Simulation summary

restructured clean β-Ga<sub>2</sub>O<sub>3</sub>(010) after a surface uptake of 7.3 HCl nm⁻², 1.37 nm² surface cell / r2SCAN+rVV10 (remark: a rebuilt layer, which a real surface needn't reach; from a provisional projection) / mean ICOHP of the intact back bonds to Ga before the modification (surface O bonded to 1 H of the added atoms) -5.62 eV / mean ICOHP of the intact back bonds to Ga after the modification (surface O bonded to 1 H of the added atoms) -5.31 eV
initially bare GaAs(110), after adsorbing 17.7 Cl per nm², 1.35 nm² cell / r2SCAN+rVV10 (remark: a rebuilt layer, which a real surface needn't reach; from a provisional projection) / mean ICOHP of the intact back bonds to Ga before the modification (lifted surface As bonded to 2 Cl of the added atoms) -5.55 eV / mean ICOHP of the intact back bonds to Ga after the modification (lifted surface As bonded to 2 Cl of the added atoms) -4.88 eV